DFT results

Compound	Case	Theory	Remark	ε(+2/0) − E_VBM (monoclinic HfO2) [eV]	ε(0/-1) − E_VBM (monoclinic HfO2) [eV]	ε(-1/-2) − E_VBM (monoclinic HfO2) [eV]
vacant O site near the interface of (001)-oriented monoclinic HfO2 on amorphous SiO2	2.5 Å from interface 1 on the m-HfO2 side, 4-fold Hf-coordinated site	TASK	one site in one model; the same calculation in HSE06 missed its lab check	3.35	4.77	5.16